crystal	space group	theory	result
CsCl-type KF	-	r2SCAN	DOS effective mass md* of the conduction band 0.51 m₀; conduction band effective density of states Nc at room temperature 9e+18 per cm³; energy offset of the second conduction band from the first 1.33 eV; effective hole mass 4.1 m₀; hole density-of-states effective mass 14 m₀; effective DOS Nv (T = 300 K) 1.3e+21 per cm³
FePd4Cu3	P4/mmm	r2SCAN	K0 176 GPa